Simulation summary

Compound, Space group, Method, Result
A-site-ordered BaPrMn2O6, -, r2SCAN+U, first-neighbor distance r(Mn–O) 1.93 Å; first-neighbor distance r(Pr–O) 2.64 Å; first-neighbor distance r(Ba–O) 2.76 Å
Na2N2F, R-3m, DFT-r2SCAN, N–N nearest-neighbor distance 1.16 Å; first-neighbor distance r(Na–F) 2.31 Å
RaPtH6, R-3m, DFT-r2SCAN, first-neighbor distance r(Pt–H) 1.63 Å; first-neighbor distance r(Ra–H) 2.91 Å
tetragonal CeGa6, P4/nbm, DFT-r2SCAN, Ga–Ga nearest-neighbor distance 2.45 Å; first-neighbor distance r(Ce–Ga) 3.23 Å
orthorhombic Zn5Ga2, Ibam, DFT-r2SCAN, Zn–Zn nearest-neighbor distance 2.52 Å; first-neighbor distance r(Zn–Ga) 2.74 Å
tetragonal RbAg2AsS4, I-42m, r2SCAN+rVV10, first-neighbor distance r(As–S) 2.18 Å; first-neighbor distance r(Ag–S) 2.60 Å; first-neighbor distance r(Rb–S) 3.23 Å
YCoC2, Cmcm, DFT-r2SCAN, C–C nearest-neighbor distance 1.39 Å; first-neighbor distance r(Co–C) 1.98 Å; first-neighbor distance r(Y–C) 2.53 Å
monoclinic NiZn13, C2/m, DFT-r2SCAN, Zn–Zn nearest-neighbor distance 2.50 Å; first-neighbor distance r(Ni–Zn) 2.54 Å
tetragonal NaAmNb4O12, I4/mmm, DFT-r2SCAN, first-neighbor distance r(Nb–O) 1.92 Å; first-neighbor distance r(Am–O) 2.61 Å; first-neighbor distance r(Na–O) 2.69 Å
triclinic Ba10Y5Cu15O33, P-1, DFT-r2SCAN, first-neighbor distance r(Cu–O) 1.80 Å; first-neighbor distance r(Y–O) 2.38 Å; first-neighbor distance r(Ba–O) 2.69 Å
BaCrRuP2, I-4m2, DFT-r2SCAN, first-neighbor distance r(Cr–P) 2.34 Å; first-neighbor distance r(Ru–P) 2.34 Å; first-neighbor distance r(Ba–P) 3.42 Å
rhombohedral Fr3Cu3Sb2, R-3m, r2SCAN+rVV10, first-neighbor distance r(Cu–Sb) 2.50 Å; first-neighbor distance r(Fr–Cu) 3.84 Å
RbLi(NO3)2, C2/c, DFT-r2SCAN, first-neighbor distance r(N–O) 1.24 Å; first-neighbor distance r(Li–O) 1.97 Å; first-neighbor distance r(Rb–O) 2.93 Å
Ag2CuSnTe4, I-42m, r2SCAN+rVV10, first-neighbor distance r(Cu–Te) 2.55 Å; first-neighbor distance r(Ag–Te) 2.74 Å; first-neighbor distance r(Sn–Te) 2.80 Å
Pt2HfSn, Cmcm, DFT-r2SCAN, first-neighbor distance r(Pt–Sn) 2.79 Å; first-neighbor distance r(Pt–Hf) 2.81 Å
monoclinic La6AsP3Se2, C2/m, r2SCAN+rVV10, first-neighbor distance r(La–P) 2.96 Å; first-neighbor distance r(La–As) 3.06 Å; first-neighbor distance r(La–Se) 3.09 Å
cubic Sr8Al7, P213, DFT-r2SCAN, Al–Al nearest-neighbor distance 2.67 Å; first-neighbor distance r(Sr–Al) 3.34 Å
MnAl2Sb2(PO4)6, P21/c, r2SCAN+U, first-neighbor distance r(P–O) 1.49 Å; first-neighbor distance r(Al–O) 1.84 Å; first-neighbor distance r(Sb–O) 1.93 Å; first-neighbor distance r(Mn–O) 2.21 Å
Y2Rh3Ge5, Ibam, DFT-r2SCAN, first-neighbor distance r(Rh–Ge) 2.37 Å; first-neighbor distance r(Y–Ge) 2.96 Å
ScZr11, P6/mmm, DFT-r2SCAN, Zr–Zr nearest-neighbor distance 2.93 Å; Sc–Sc nearest-neighbor distance 3.15 Å
Ti3Rh2Pt2, C2/m, DFT-r2SCAN, first-neighbor distance r(Ti–Rh) 2.57 Å; first-neighbor distance r(Ti–Pt) 2.62 Å
tetragonal NdCu2Si2, I4/mmm, DFT-r2SCAN, first-neighbor distance r(Cu–Si) 2.40 Å; first-neighbor distance r(Nd–Si) 3.12 Å
monoclinic Hg3Ga4I4, C2/m, r2SCAN+rVV10, first-neighbor distance r(Hg–Ga) 2.84 Å; Hg–Hg nearest-neighbor distance 3.00 Å; first-neighbor distance r(Ga–I) 3.07 Å
monoclinic Ga2VMoO6, C2/c, r2SCAN+U, first-neighbor distance r(Ga–O) 1.81 Å; first-neighbor distance r(V–O) 1.92 Å; first-neighbor distance r(Mo–O) 2.13 Å
ScPt7P2, I4/mmm, DFT-r2SCAN, first-neighbor distance r(Pt–P) 2.41 Å; first-neighbor distance r(Sc–Pt) 2.79 Å
CsKNaAs, P-3m1, r2SCAN+rVV10, first-neighbor distance r(Na–As) 3.09 Å; first-neighbor distance r(K–Na) 3.48 Å; first-neighbor distance r(Cs–K) 3.68 Å
hexagonal MgMn6Si6, P6/mmm, DFT-r2SCAN, first-neighbor distance r(Mn–Si) 2.42 Å; Si–Si nearest-neighbor distance 2.45 Å; first-neighbor distance r(Mg–Si) 2.67 Å
C8H18Cl4Si2, P-1, r2SCAN+rVV10, first-neighbor distance r(C–H) 1.09 Å; C–C nearest-neighbor distance 1.53 Å; first-neighbor distance r(Si–C) 1.88 Å; first-neighbor distance r(Si–Cl) 2.07 Å
K2Mg2TeO6, C2/m, DFT-r2SCAN, first-neighbor distance r(Te–O) 1.94 Å; first-neighbor distance r(Mg–O) 2.10 Å; first-neighbor distance r(K–O) 2.69 Å
Ca2Pd4Ga3, Cmce, DFT-r2SCAN, first-neighbor distance r(Pd–Ga) 2.54 Å; first-neighbor distance r(Ca–Pd) 2.98 Å
monoclinic C4H4N6O2, P21/c, r2SCAN+rVV10, first-neighbor distance r(H–N) 1.02 Å; first-neighbor distance r(C–O) 1.24 Å; N–N nearest-neighbor distance 1.31 Å; first-neighbor distance r(C–N) 1.32 Å
triclinic C15H15N5O2, P-1, r2SCAN+rVV10, first-neighbor distance r(H–N) 1.03 Å; first-neighbor distance r(C–H) 1.08 Å; first-neighbor distance r(O–N) 1.22 Å; N–N nearest-neighbor distance 1.28 Å; first-neighbor distance r(C–N) 1.32 Å; C–C nearest-neighbor distance 1.38 Å